First-principles data

amorphous SiO2 with 4.1 OH per nm², reaction O-H* + Hf(NMe2)4 → O-Hf(NMe2)3* + HNMe2 (Hf(NMe2)4 = tetrakis(dimethylamido)hafnium) at a full inhibitor layer of 1,2,4-triazole (bound by triazole + OH* → C2H2N3* + H2O; 3.4 per nm²), 1.45 nm² cell, gas at 10 Pa
functional: transition-state theory on HSE06-D3(BJ)//r2SCAN+rVV10
remark: not checked against measurements; a higher saddle may lie on the way; an unconfirmed saddle; one patch of a glass that a learned potential made; other bonds change too; the slab has a lower form; with estimated vibrations
log10 of the net rate per site in s⁻¹ at 150 °C, ignoring competing reactions: -6.4
log10 of the net rate per site in s⁻¹ at 250 °C, ignoring competing reactions: -6.2
log10 of the net rate per site in s⁻¹ at 350 °C, ignoring competing reactions: -5.9